Computed values

Task: estimate the r2SCAN on HSE06 geometries result for a substitutional C impurity at the O site next to a substitutional Si impurity at the Hf site in ordered Hf$_{0.5}$Zr$_{0.5}$O$_2$ [Pc] (polar orthorhombic phase, Hf and Zr in alternate (001) planes, charge -1, spin 1/2, on the O site with 2 Hf and 2 Zr at a mean 2.19 Å, about C1 symmetry, nucleus: O with 2 Zr at 2.03 to 2.12 Å and 1 Hf at 2.04 Å, 2.48 Å from the atom with the most spin) (remark: this charge is never the stable one; in a test radical the isotropic part was over 25% off the all-electron value).
Answer: a$_{iso}$(¹⁷O) -44.6 MHz and ¹⁷O dipolar hyperfine coupling T (A∥ = a$_{iso}$ + 2T) -9.79 MHz

Task: estimate the HSE06 result for a substitutional Al impurity at the Zr site next to a substitutional Hf impurity at the Zr site in monoclinic ZrO$_2$ (charge 0, spin 1/2, about C1 symmetry, nucleus: O with 1 Al at 1.85 Å and 2 Zr at 2.04 to 2.16 Å, 2.68 Å from the atom with the most spin) (remark: a lower, rearranged state exists).
Answer: a$_{iso}$(¹⁷O) -5.91 MHz, ¹⁷O dipolar hyperfine coupling T (A∥ = a$_{iso}$ + 2T) -5.26 MHz, ¹⁷O C$_Q$ -1.04 MHz, asymmetry parameter η 0.40, local spin population from Voronoi analysis 0.028 electrons and PAW-sphere s spin population of the atom 0.001 electrons

Task: estimate the r2SCAN on HSE06 geometries result for a substitutional Y impurity at the Al site next to a substitutional Y impurity at the Al site in α-Al$_2$O$_3$ (charge -1, spin 1/2, about C1 symmetry, nucleus: O with 3 Al at 1.79 to 1.97 Å and 1 Y at 2.11 Å, 3.25 Å from the atom with the most spin) (remark: in a test radical the isotropic part was over 25% off the all-electron value).
Answer: a$_{iso}$(¹⁷O) -70.2 MHz and ¹⁷O dipolar hyperfine coupling T (A∥ = a$_{iso}$ + 2T) -8.08 MHz

Task: estimate the r2SCAN on HSE06 geometries result for a substitutional Y impurity at the Hf site next to a substitutional Zr impurity at the Hf site in ferroelectric orthorhombic HfO$_2$ (charge +1, spin 1, about C1 symmetry, nucleus: O with 2 Hf at 2.02 to 2.12 Å and 1 Y at 2.42 Å, 2.34 Å from the atom with the most spin) (remark: the electron may be partly the host's own; in a test radical the isotropic part was over 25% off the all-electron value).
Answer: a$_{iso}$(¹⁷O) -28.4 MHz and ¹⁷O dipolar hyperfine coupling T (A∥ = a$_{iso}$ + 2T) -28.8 MHz

Q: What does PBEsol on HSE06 geometries give for a substitutional Ga impurity at the Si site next to a substitutional S impurity at the O site in low quartz (SiO$_2$) (charge +2, spin 1/2, about C1 symmetry, nucleus: O with 2 Si at 1.60 to 1.64 Å, 2.99 Å from the atom with the most spin)?
A: The a$_{iso}$(¹⁷O) is -10.9 MHz, the ¹⁷O dipolar hyperfine coupling T (A∥ = a$_{iso}$ + 2T) is -2.47 MHz, the ¹⁷O C$_Q$ is -5.37 MHz and the local spin population from Voronoi analysis is 0.017 electrons.

Q: What does DD-PBE0 on HSE06 geometries give for a substitutional Ca impurity at the Y site next to a substitutional Si impurity at the Y site in cubic Y$_2$O$_3$ (charge -1, spin 1/2, on the Y site with 6 O at a mean 2.28 Å and the Y site with 6 O at a mean 2.28 Å, about C1 symmetry, nucleus: O with 4 Y at 2.21 to 2.30 Å, 4.18 Å from the atom with the most spin) (remark: this charge is never the stable one)?
A: The a$_{iso}$(¹⁷O) is -14.6 MHz, the ¹⁷O dipolar hyperfine coupling T (A∥ = a$_{iso}$ + 2T) is -2.76 MHz and the local spin population from Voronoi analysis is 0.061 electrons.

Q: What does HSE06 give for a substitutional N impurity at the O site next to H at an interstitial site in periclase (MgO) (charge +1, spin 1/2, about Cs symmetry, nucleus: O with 6 Mg at 2.10 to 2.12 Å, 2.96 Å from the atom with the most spin, mean of 2 alike)?
A: The a$_{iso}$(¹⁷O) is -0.72 MHz, the ¹⁷O dipolar hyperfine coupling T (A∥ = a$_{iso}$ + 2T) is -2.21 MHz, the ¹⁷O C$_Q$ is 0.30 MHz, the asymmetry parameter η is 0.65, the local spin population from Voronoi analysis is 0.011 electrons and the site-projected net spin of p character (PAW sphere) is 0.009 electrons.